Computed values

A (10-10) slab of Ti2NbRu6Al3 (space group P-3m1, no. 164) (3.7 Å thick film) was studied in HSE06, where its density of states within about 0.2 eV of the Fermi energy equals 0.410 states/eV per atom.

Within rev-vdW-DF2, BaCuSi (space group P2_13, no. 198) is found to have a density of states within about 0.4 eV of the Fermi energy of 0.551 states/eV per atom.

Within LDA, a ruthenium atom occupying a magnesium lattice site (Ru_Mg) in cubic spinel MgV2O4 (1 in every 4 substituted) (remark: not the ground state; doubtful: it includes the strain energy of another functional's geometry) is found to have a substitutional energy of 6.5 eV.

Y3Pt2AgIn3 (space group P-62m, no. 189) was studied in TM (remark: doubtful: it includes the strain energy of another functional's geometry), where its heat of formation equals -0.8 eV per atom.

A (100) slab of Cd2SnSiAs4 (space group I-4, no. 82) (9.0 Å thick film) was studied in HSE06, where its calculated band gap equals 1.1 eV.

A (100) slab of Cd5S2Se3 (space group I-4m2, no. 119) (4.2 Å thick film) was studied in r2SCAN, where its calculated band gap equals 2.3 eV.

A neutral missing copper atom (v_Cu) in NbRh2Cu (space group P4/mmm, no. 123) (32-atom supercell, referenced to the pure elements) was studied in PBEsol, where its defect formation energy equals 1.8 eV.

A neutral missing palladium atom (v_Pd) (site 4 of 5) in RhPd12Ag3 (space group P4/mmm, no. 123) (32-atom supercell) was studied in r2SCAN (remark: doubtful), where its density of states within about 0.4 eV of the Fermi energy equals 0.966 states/eV per atom, its spin polarisation in the vicinity of the Fermi level equals -26.25 % and its cell spin magnetic moment equals 8.817 Bohr magnetons.

Within HSE06, Ta2NbWC2 (space group P3m1) (remark: doubtful: it includes the strain energy of another functional's geometry) is found to have a heat of formation of -0.6 eV per atom.

A thin (100)-oriented layer of HfGe2BiO8 (thickness: approx. 10 Å) was studied in r2SCAN, where its WF equals 6.9 eV.

Within rVV10, an atomically thin sheet of SnWMoS6 (space group Cm, no. 8) (layer number N = 1) is found to have an E_vac − E_CBM of 5.7 eV.

Within v2-sregTM, Co6AlAgCu6 (space group Pm, no. 6) is found to have a density of states within about 0.4 eV of the Fermi energy of 0.608 states/eV per atom, a spin polarisation in the vicinity of the Fermi level of -52.53 % and a highest spin moment of any atom of 1.768 Bohr magnetons.

The (100) surface of MgPb2SSe2 (space group Imm2) (6.1 Å film) was studied in HSE06, where its calculated lowest direct bandgap equals 0.329 eV.

Within r2SCAN, a neutral missing tellurium atom (v_Te) (site 1 of 4) in Hg6ZnSe3Te4 (space group Cm, no. 8) (42-atom supercell, referenced to the pure elements) (remark: doubtful: it includes the strain energy of another functional's geometry) is found to have a defect formation energy of 1.6 eV.

A neutral missing selenium atom (v_Se) in CuAl2Se4 (space group P-42m, no. 111) (28-atom supercell, referenced to the pure elements) was studied in LDA, where its defect formation energy equals 1.9 eV.

A (11-20) slab of PdNi3GeSi (space group P3m1, no. 156) (5.9 Å thick film) was studied in HSEsol (remark: doubtful: it includes the strain energy of another functional's geometry), where its surface energy γ equals 1.9 J/m^2.